Computed values

| Formula | Space group | Theory | Result |
|---|---|---|---|
| Pd$_{3}$NaSi$_{2}$ | Imm2, no. 44 | HSE06 + spin-orbit coupling | intrinsic thermopower at 300 K with a scattering rate proportional to the density of states -9 μV K⁻¹; intrinsic thermopower at 600 K with a scattering rate proportional to the density of states -13 μV K⁻¹; intrinsic thermopower at 900 K with a scattering rate proportional to the density of states -14 μV K⁻¹ |
| GaTlSe$_{2}$ | I4/mcm, no. 140 | HSE06 + spin-orbit coupling | intrinsic thermopower at 600 K with a scattering rate proportional to the density of states -470 μV K⁻¹; intrinsic thermopower at 900 K with a scattering rate proportional to the density of states -326 μV K⁻¹ |